Crystal; Space group; System; Theory; Remark; Result
TiCrN2; P-3m1; Co substituting for Cr (site 2 of 2), 1 in 12; HSE06; not the ground state; "net spin moment of the cell 33.49 μB; largest spin moment on one atom 2.903 μB"
mullite-type Bi2Al4O9; -; Hg_Al (6-fold site), 1 in every 8 substituted; LMBJ; doubtful; net spin moment of the cell 1 μB
H2CuFe2As2O10; P-1, no. 2; V_O^0 (next to 1 H), cell size N_atoms = 34; PBEsol; "not the ground state; doubtful"; "net spin moment of the cell 18 μB; largest spin moment on one atom 3.837 μB"
VCl3; P-31m; neutral Cu interstitial, 24-atom cell; MS1; -; "net spin moment of the cell 13 μB; largest spin moment on one atom 2.026 μB"